[one-shot HSE06 on r2SCAN+rVV10 orbitals and geometries] isolated slab with 6 metal-atom layers built from bulk antipolar Pbca Hf₀.₅Zr₀.₅O₂ in the (010) orientation, indexed with a = 10.0 Å, b = 5.2 Å, c = 5.1 Å, alternating Hf/Zr planes, -1.5% in-plane biaxial strain, unpassivated (remark: not checked against measurements; the k-mesh can miss a band edge): ionisation energy (face with the higher vacuum level) = 8.37 eV, ionisation energy (face with the lower vacuum level) = 8.16 eV, electron affinity (face with the higher vacuum level) = 3.61 eV, electron affinity (face with the lower vacuum level) = 3.40 eV, calculated band gap (counting any surface states) = 4.8 eV